Zn3Hg5Se4Te4 [P1]; r²SCAN; Hg2SeTe–Zn2SeTe mixing energy (I-42m endmembers as reference): 12.31 meV atom⁻¹